DFT results

Within rSCAN, Si6Ge3CSn2 (Cm) (remark: doubtful: it includes the strain energy of another functional's geometry) is found to have a mixing energy relative to Si3Ge2Sn and Si3C2Sn in the Cm structure of 60.38 meV atom⁻¹.